First-principles data

Zn2Ge2PAs3 (C2)
functional: PBEsol
directionally averaged hole effective mass (harmonic mean): 0.085 m₀
arithmetic mean of the Voigt and Reuss shear moduli: 42.74 GPa
Young's modulus (Voigt–Reuss–Hill average): 107.0 GPa
ν (Hill average): 0.252
v_L (polycrystal): 5.029 km s⁻¹
speed of sound (shear waves, polycrystal): 2.895 km s⁻¹